Within r²SCAN, MgBe2HgTe4 [No. 111] (remark: doubtful: the cell and its end members may not have kept one structure) is found to have a mixing energy relative to Be3HgTe4 and Mg3HgTe4 in the P-43m structure of 17.34 meV per atom.